HSE06 predicts that a neutral vacant B site in GaAl4BN6 in P3 (calculated in a cell of 72 atoms) has a mean radial displacement of the defect's first coordination shell (positive outward) of 0.253 Å and a maximum host-atom displacement Δr_max of 0.272 Å.

r2SCAN predicts that the (010) surface of Ni5As2 in Ibam (11.2 Å film) has an electron work function of 4.61 eV.

r2SCAN gives the (100) surface of BaPtGa in P4/nmm (9.3 Å film) a surface energy per unit area of 0.63 J m-2.

r2SCAN predicts that a (110)-oriented surface of Mn3Fe3Ni4 in P4/mmm (film thickness 3.5 Å) has a total magnetic moment per atom of 2.39 μ_B/atom.

r2SCAN+rVV10 predicts that Os replacing Fe in FeCo4Ga3 in P4/mmm (1 of 4 replaced) (remark: doubtful: it includes the strain energy of another functional's geometry) has a ΔE_sub of 1.18 eV.

MACE-MPA-0 (machine-learned potential) predicts that a neutral vacant O site (site 2 of 5) in Mg2AsPO7 in Cm (55-atom cell, chemical potentials of the pure elements) has a defect formation energy of 3.03 eV.

SevenNet-0+D3(BJ) (machine-learned potential) gives KSnFI2 in P2_1/m (remark: doubtful: it relaxed to a cell whose proportions differ from the given one's by over 8%) an average volume per atom of 31.9 Å3/atom.

PBEsol predicts that a neutral Se vacancy (site 3 of 3) in CoCr2SSe3 in P1 (28-atom cell, from the pure elements) (remark: doubtful) has a defect formation energy of 2.45 eV.

HSE06 predicts that a (001)-oriented surface of VSi2O6 in C2/c (film thickness 7.5 Å) (remark: doubtful: the run may have ended in a false, metastable or unconverged electronic or spin state) has an electron work function of 6.99 eV.

MACE-MPA-0 (machine-learned potential) predicts that neutral Pt on the Pd site in Sc4RhPt2Pd in R-3m (32-atom cell, chemical potentials of the pure elements) has a defect formation energy of -0.57 eV.

HSE06 predicts that a neutral vacant Mg site in Mg2LaSi2 in I4/mmm (25-atom cell, chemical potentials of the pure elements) (remark: doubtful: it includes the strain energy of another functional's geometry) has a defect formation energy of 1.50 eV.

HSE06 predicts that a (010)-oriented surface of PdIn2 in Fddd (film thickness 7.4 Å) has a theoretical VBM–CBM gap of 0.00 eV.

r2SCAN gives Hf replacing Ca in CaLa5 in P4/mmm (1 of 4 replaced) a lattice parameter a of 3.806 Å, a c of 15.21 Å, an average bond length at the dopant site (12 nearest neighbors) of 3.584 Å and a per-atom volume change ΔV/V0 of -3.659 %.

PET-OMAD-S (machine-learned potential) predicts that Cs2Y2S3Te in P3m1 has a formation energy per atom of -1.77 eV per atom.

r2SCAN predicts that BaMg4In8 in C2/m has a lattice parameter a of 12.07 Å, a b lattice parameter of 10.34 Å and a c of 6.244 Å.

HSE06 predicts that a neutral Li interstitial in K2Li2PbO4 in C2/m (27-atom cell) has a theoretical electronic gap between occupied and empty levels of 0.000 eV.

HSE06 gives Zr2S in P63/mmc a density of states within about 0.4 eV of the Fermi energy of 0.348 states/eV per atom.

HSE06 predicts that Pd3Ag2Sn in Cmmm has a theoretical VBM–CBM gap of 0.00 eV.

MACE-MPA-0 (machine-learned potential) predicts that the (110) surface of Ni2P2O7 in C2/m (5.0 Å film) (remark: not the ground state) has a surface energy per unit area of 0.61 J m-2.

HSE06 predicts that a (100)-oriented surface of CrBO4 in I-4 (film thickness 4.6 Å) has a total magnetic moment per atom of 0.17 μ_B/atom.

HSE03 predicts that Pb replacing Mg in Mg2YPd5 in I4/mmm (1 of 8 replaced) has a density of states within about 0.4 eV of the Fermi energy of 0.284 states/eV per atom.

r2SCAN gives a (110)-oriented surface of Fe3Co3Ni in I4mm (film thickness 8.7 Å) a total magnetic moment per atom of 2.14 μ_B/atom.

HSE06 gives a (001)-oriented surface of Pd6NiIn5 in Immm (film thickness 12.9 Å) an electron work function of 4.35 eV.

HSE06 predicts that a (110)-oriented surface of Zr2NbPd in P4/mmm (film thickness 9.5 Å) has a theoretical VBM–CBM gap of 0.00 eV.

LDA predicts that Mn replacing Sb in SnSb2Te4 in R-3m (1 of 8 replaced) (remark: doubtful: the moment doesn't fit the electron count, so bands are partly filled on this k-mesh) has a theoretical maximum bandgap in the neighbourhood of the Fermi energy of 0.313 eV and a theoretical electronic gap between occupied and empty levels of 0.000 eV.

HSE12s predicts that a (100)-oriented surface of MgNiSn2 in Cmmm (film thickness 9.2 Å) has a theoretical VBM–CBM gap of 0.00 eV.

PBEsol gives Ag substituting for Ir (next to 7 Ir and 5 Ti) in TiIr2 in C2/m (1 in 24) a density of states within about 0.4 eV of the Fermi energy of 0.619 states/eV per atom.

r2SCAN gives a (100)-oriented surface of NaAlSi in P4/nmm (film thickness 6.2 Å) a surface energy per unit area of 0.77 J m-2.

HISS gives P replacing N (site 1 of 3) in Hf3Cr2C2N3 in R3m (1 of 12 replaced) (remark: doubtful) a total magnetic moment per cell of 20.73 Bohr magnetons.

r2SCAN gives HfTaCrN3 in C2/m (remark: doubtful) a formation energy per atom of -1.22 eV per atom.

DD-r2SCANH predicts that a neutral vacant S site (site 3 of 5) in Mg2Cd4S5Se in Cm (calculated in a cell of 36 atoms) has a theoretical maximum bandgap in the neighbourhood of the Fermi energy of 3.475 eV and a theoretical electronic gap between occupied and empty levels of 3.475 eV.

PBEsol gives the (110) surface of Cu2HfSe2Te in C2/m (7.7 Å film) an ionisation energy of 5.31 eV.